DFT (r2SCAN) run on cadmium selenocyanate (C2/m) finished: electronic permittivity = 3.55, lowest optical vibration at Γ = 54 cm⁻¹, highest vibration at Γ, with the longitudinal shift = 2209 cm⁻¹
r2SCAN+rVV10 run on InAlSe3 (Cmc21) finished: mean electron mass = 0.23 electron masses
DFT (r2SCAN) run on Mo2WTe2O15 (Cc) (remark: without LO-TO splitting) finished: top optical phonon = 1040 cm⁻¹
a calculation of effective masses (r2SCAN on HSE06's structure, without spin-orbit coupling) run on PbCsBO3 (P213) finished: mean hole mass = 3.30 mₑ, density-of-states mass of the electrons = 3.50 mₑ, electron mass in the lightest direction = 1.35 mₑ, electron mass in the heaviest direction = 1.35 mₑ, electrons' distance to the next band at their edge = 0.00 eV, density-of-states mass of the holes = 11.39 mₑ
hybrid DFT (HSE06) run on Ti2HoNaO6 (Pmc21) (remark: 4f levels left out) finished: calculated band gap = 4.5 eV
hybrid DFT (HSE06) run on rubidium germanium chloride (P21/m) finished: net moment = 0.0 μB per atom
DFT (r2SCAN) run on PbTiS3 (Pnma) (remark: without LO-TO splitting) finished: top optical phonon = 369 cm⁻¹
r2SCAN+rVV10 run on Bi2LaO4I (P4/mmm) finished: lowest optical vibration at Γ = 56 cm⁻¹, highest vibration at Γ, with the longitudinal shift = 512 cm⁻¹, mean frequency of the polar vibrations = 81 cm⁻¹
optB86b-vdW run on InGeBr3 (R-3) finished: density = 4.30 g/cm³, energy above competing phases = 71 meV/atom
DFT-PBE run on Au3Ba2K (P-3m1) finished: net moment = 0.0 μB per atom
r2SCAN, harmonic run on anticotunnite magnesium germanide, element: Ge finished: lowest optical phonon at Γ (negative if imaginary) by r2SCAN = 50 cm⁻¹, highest phonon at Γ without the LO shift by r2SCAN = 303 cm⁻¹, lowest phonon among the waves that double the cell (negative if imaginary) by r2SCAN = 35 cm⁻¹, most imaginary phonon (negative, or 0 if there is none) by r2SCAN = 0 cm⁻¹, top of the phonon spectrum by r2SCAN = 303 cm⁻¹, mean phonon frequency by r2SCAN = 178 cm⁻¹
rev-vdW-DF2 run on IrTlBr6 (R-3m) finished: density = 5.16 g/cm³, energy above competing phases = 51 meV/atom